Mg3Y3CuGe2(10-10) [No. 189], t_film = 18.6 Å by r²SCAN → mean NN distance 2.824 Å, separation of the film's two opposite outermost atomic planes 17.50 Å, shortest interatomic contact 2.717 Å